| Compound | Symmetry | Case | Theory | Remark | Reduction in lattice thermal conductivity at 300 K [%] | Defect-induced thermal resistivity at 300 K [m K/kW] |
|---|---|---|---|---|---|---|
| MgO | Fm-3m | Cl on O's site, charge +1, no free-carrier scattering, 1e20 defects/cm³ | PBEsol (partly with r2SCAN force constants) + T-matrix and Boltzmann transport | the same calculation in r2SCAN missed its lab check on dopants that give free carriers; the defect's scattering is probably a little low | 21 | 4.8 |